DFT results

Within optB88-vdW//rev-vdW-DF2, the reaction MoO2Cl2* → MoOCl2* + O* on Mo(110) (remark: the same calculation in rev-vdW-DF2 missed its lab check; the saddle has no imaginary mode on a rigid slab; it probably has a faster way to split; further bonds break past the saddle) is found to have an activation barrier relative to the adsorbed reactant of 0.23 eV and a TS energy vs. gas-phase reactant of -4.72 eV. the reaction RuOF4* → RuOF3* + F* on Ru(0001) was studied in r2SCAN+rVV10//rev-vdW-DF2 (remark: the same calculation in rev-vdW-DF2 missed its lab check), where its activation barrier relative to the adsorbed reactant equals 0.31 eV and its TS energy vs. gas-phase reactant equals -5.10 eV.